Computed values

triclinic Cu2Al2Se2TeS [P1] was studied in DFT (LDA) (remark: doubtful: it includes the strain energy of another functional's geometry), where its mixing energy relative to CuAlSeTe and CuAlSeS in the Cc structure equals 17.51 meV atom⁻¹.